{"formula": "Ti2GaN", "sg": "No. 194", "case": "titanium-site zirconium (Zr_Ti), site fraction 1/16", "xc": "DFT (PBEsol)", "energy of substitution [eV]": 0.46}
{"formula": "M'-type yttrium tantalate", "case": "tantalum-site ruthenium (Ru_Ta), site fraction 1/4", "xc": "hybrid DFT (HSE06)", "remark": "doubtful: it includes the strain energy of another functional's geometry", "energy of substitution [eV]": 7.82}
{"formula": "famatinite-type Cu3SbSe4", "case": "copper-site silver (Ag_Cu) (site 1 of 2), site fraction 1/12", "xc": "optB86b-vdW", "remark": "doubtful: it includes the strain energy of another functional's geometry", "energy of substitution [eV]": 0.34}
{"formula": "chalcopyrite magnesium germanium arsenide", "case": "magnesium-site molybdenum (Mo_Mg), site fraction 1/8", "xc": "PET-MAD-S 1.6 (machine-learned potential)", "energy of substitution [eV]": 3.29}
{"formula": "Ba2LaIrO6", "sg": "R-3", "case": "F substituting for O, 1 in 18", "xc": "DFT (r2SCAN)", "energy of substitution [eV]": -1.34}
{"formula": "Zr5NbCN5", "sg": "No. 123", "case": "niobium-site tantalum (Ta_Nb), site fraction 1/4", "xc": "r2SCAN+SOC", "remark": "doubtful: it includes the strain energy of another functional's geometry", "energy of substitution [eV]": 0.31}
{"formula": "Ga4NP3", "sg": "R3m", "case": "Si substituting for P (site 2 of 3), 1 in 12", "xc": "DFT (r2SCAN)", "energy of substitution [eV]": 1.96}
{"formula": "CaRuBi2O8", "sg": "P2/m", "case": "N substituting for O (site 1 of 3), 1 in 16", "xc": "SevenNet-0 (machine-learned potential)", "remark": "doubtful", "energy of substitution [eV]": 4.21}
{"formula": "Ta3Nb3AsP5", "sg": "P1", "case": "W substituting for Ta (next to 4 As and 2 P), 1 in 12", "xc": "rev-vdW-DF2", "remark": "doubtful: it includes the strain energy of another functional's geometry", "energy of substitution [eV]": 1.07}
{"formula": "InGa2N3", "sg": "Pmn21", "case": "Pb substituting for In, 1 in 4", "xc": "BEEF-vdW", "energy of substitution [eV]": 2.06}
{"formula": "zinc telluride", "sg": "No. 181", "case": "zinc-site nickel (Ni_Zn), site fraction 1/12", "xc": "DFT (r2SCAN)", "energy of substitution [eV]": 1.34}
{"formula": "Hf3Ta4NbC8", "sg": "No. 10", "case": "tantalum-site bismuth (Bi_Ta) (site 1 of 3), site fraction 1/8", "xc": "DFT (r2SCAN)", "energy of substitution [eV]": 7.89}